Computed values

r2SCAN+rVV10 gives a cubic Fe(110)/cubic SrZrO3(110) stack (remark: this method failed a lab check: work of separation) a work of separation of 1.80 J m-2.

r2SCAN+rVV10 gives a trigonal Ta2C(0001)/tetragonal CaMoO4(101) stack (remark: this method failed a lab check: work of separation) a work of separation of 1.86 J m-2.

HSE06 + spin-orbit coupling gives the ZnO/Mg0.3125Cd0.125Zn0.5625O heterojunction grown on ZnO(10−10) an electron barrier from ZnO into Mg0.3125Cd0.125Zn0.5625O of 0.0891 eV, a calculated bandgap of ZnO of 2.47 eV and a calculated bandgap of Mg0.3125Cd0.125Zn0.5625O of 2.75 eV.

r2SCAN with hybrid band edges gives a-Al0.9Tm0.1O1.5 in contact with 4H-SiC (remark: a learned potential made the glass; 4f levels left out) a hole barrier from 4H-SiC into Al0.9Tm0.1O1.5 of 2.89 eV.

r2SCAN+rVV10 predicts that a cubic CsF(100)/hexagonal MoTe2(0001) stack has a work of separation of 0.230 J m-2, a smallest cross-interface atomic separation of 3.94 Å and an interface dipole potential step ΔV of -0.237 eV.

r2SCAN+rVV10 gives a cubic Ag(111)/tetragonal SrWO4(101) stack, coincidence cell 3 a smallest cross-interface atomic separation of 2.45 Å and an interface dipole potential step ΔV of 1.26 eV.

r2SCAN+rVV10 gives P212121 BaGeO3(001) on Pnma LaFeO3(110) a work of separation of 1.00 J m-2, a smallest cross-interface atomic separation of 2.44 Å and an interface dipole potential step ΔV of -0.335 eV.

r2SCAN+rVV10 predicts that a cubic LaS(100)/monoclinic Ba2ZnO3(001) stack has a smallest cross-interface atomic separation of 2.30 Å and an interface dipole potential step ΔV of 0.929 eV.

r2SCAN+rVV10 with HSE06 band edges predicts that a K(110)/Sr-terminated SrHfO3(101) (orthorhombic perovskite type) stack has a Schottky barrier height for electrons of 1.80 eV.

r2SCAN+rVV10 gives an orthorhombic Cu3Al(001)/tetragonal Ca3BN3(110) stack a smallest cross-interface atomic separation of 1.89 Å and an interface dipole potential step ΔV of 2.29 eV.

r2SCAN+rVV10 gives a rhombohedral LiTaO3(11-20)/cubic AlSb(110) stack a work of separation of 1.19 J m-2, a smallest cross-interface atomic separation of 1.80 Å and an interface dipole potential step ΔV of -1.34 eV.

DFT (r2SCAN) predicts that L12 ScGa3 (space group Pm-3m) has an exothermicity of the reaction with Mg(s) of 0.17 eV per Mg atom and a first-step magnesium uptake by weight of starting material of 9.6 %.

DFT (r2SCAN) gives D03 Fe3Ga a D_calc of 8.10 g/cm^3, a decomposition energy (negative if stable) of 65 meV/atom, a cohesive energy (E_coh) of 4.27 eV per atom and a density of states at the Fermi level of 1.19 per eV per atom.

r2SCAN+rVV10 with HSE06 band edges predicts that SiC(110) (F-43m)/tetragonal AgAlTe2(110) has a hole barrier from SiC into AgAlTe2 of -0.874 eV and an electron barrier from AgAlTe2 into SiC of -0.612 eV.

DFT (r2SCAN) predicts that orthorhombic Ti2WSi6 (space group C222) has a magnetic moment of 0.00 μ_B/atom.

r2SCAN+rVV10 with HSE06 band edges predicts that tetragonal InGaAs2(100) [zincblende (110)]/tetragonal BaTiO3(100) has a hole barrier from InGaAs2 into BaTiO3 of 2.56 eV and an electron barrier from BaTiO3 into InGaAs2 of -0.166 eV.